Simulation summary

double perovskite Cs2AgInF6 (Fm-3m) by r2SCAN -> electronic dielectric permittivity εel (r2SCAN meta-GGA) 2.51
MgLi2SiO4 (Pc) by r2SCAN -> electronic dielectric permittivity εel (r2SCAN meta-GGA) 2.58
dry ice (CO2) by r2SCAN -> electronic dielectric permittivity εel (r2SCAN meta-GGA) 1.94
CaSr2F6 (I4/mmm) by r2SCAN -> electronic dielectric permittivity εel (r2SCAN meta-GGA) 2.17
CoBC4N4 (C2/c) by r2SCAN -> electronic dielectric permittivity εel (r2SCAN meta-GGA) 9.06
Mg(SO3F)2·2H2O (P21/c) by r2SCAN -> electronic dielectric permittivity εel (r2SCAN meta-GGA) 2.09
TiBeCu2S4 (P-42m) by r2SCAN -> electronic dielectric permittivity εel (r2SCAN meta-GGA) 8.75
AuNaCO3 (P63/mcm) by r2SCAN -> electronic dielectric permittivity εel (r2SCAN meta-GGA) 2.70
Na3Bi2O2F5 (I4/mmm) by r2SCAN -> electronic dielectric permittivity εel (r2SCAN meta-GGA) 2.99
Si3O5F2 (Ama2) by r2SCAN -> electronic dielectric permittivity εel (r2SCAN meta-GGA) 1.62
AlRbF4 (P4/mbm) by r2SCAN -> electronic dielectric permittivity εel (r2SCAN meta-GGA) 2.03
Mg2P2O7·2H2O (C2) by r2SCAN -> electronic dielectric permittivity εel (r2SCAN meta-GGA) 2.54
Lu3O4Cl (Cmcm) by r2SCAN -> electronic dielectric permittivity εel (r2SCAN meta-GGA) 3.68
PbSO4 (Cmcm) by r2SCAN -> electronic dielectric permittivity εel (r2SCAN meta-GGA) 3.26
Tl2InBr3 (Cmcm) by r2SCAN -> electronic dielectric permittivity εel (r2SCAN meta-GGA) 5.89
xenotime YPO4 by r2SCAN -> electronic dielectric permittivity εel (r2SCAN meta-GGA) 3.12
K2COS2·2H2O (P1) by r2SCAN -> electronic dielectric permittivity εel (r2SCAN meta-GGA) 2.71
ordered BiOI0.5Br0.5 (P4mm) by r2SCAN -> electronic dielectric permittivity εel (r2SCAN meta-GGA) 6.50
ordered ZnTe0.75S0.25 (Pmn21) by r2SCAN -> electronic dielectric permittivity εel (r2SCAN meta-GGA) 7.20
LiNaSO4 (I-4) by r2SCAN -> electronic dielectric permittivity εel (r2SCAN meta-GGA) 2.16
CdPbCl4 (I41/amd) by r2SCAN -> electronic dielectric permittivity εel (r2SCAN meta-GGA) 4.19
SnPbO2 (P4mm) by r2SCAN -> electronic dielectric permittivity εel (r2SCAN meta-GGA) 6.73
BeLi4N2 (R-3m) by r2SCAN -> electronic dielectric permittivity εel (r2SCAN meta-GGA) 4.27
Ca2Y2Te5 (R-3m) by r2SCAN -> electronic dielectric permittivity εel (r2SCAN meta-GGA) 6.91